Formula & Space group & Method & Result \\
\hline
AlInSc$_2$N$_4$ & No. 10 & PET-OMAD-S (machine-learned potential) & min. optical phonon freq. at Γ (imag. as negative) 152.7 cm^-1 \\
Al$_3$GaP$_2$As$_2$ & No. 25 & r2SCAN & min. optical phonon freq. at Γ (imag. as negative) 84.23 cm^-1; lattice thermal conductivity at room temperature, averaged over x, y and z 41.09 W m⁻¹ K⁻¹; direction-averaged lattice contribution to the thermal conductivity at room temperature with every element isotopically pure 41.55 W m⁻¹ K⁻¹ \\